Compound  Space group  Theory  Result
tetragonal Li2SrGeTe4  I-42m, #121  r2SCAN+rVV10  lattice contribution to the thermal conductivity at 300 K, maximized over direction (Boltzmann equation, r2SCAN functional) 1.38 W/(m·K)
tetragonal TbPO4 (terbium orthophosphate)  I41/amd, #141  r2SCAN meta-GGA  lattice contribution to the thermal conductivity at 300 K, maximized over direction (Boltzmann equation, r2SCAN functional) 19.13 W/(m·K); relative increase in r²SCAN κ_lat at T = 300 K on removing phonon-isotope scattering 0.15 %